Computed values

Ba2O6SbYb [No. 225]; r2SCAN; largest atomic moment 0.94 μB; magnetisation 0.00 T; lead of parallel spins over the best other order -1 meV per magnetic atom
Cs2Sn2O3 [R-3m], start: HSE06; G0W0 from HSE06; least direct gap by G0W0 from HSE06 2.54 eV; excess of the least direct gap over the band gap by G0W0 from HSE06 0.00 eV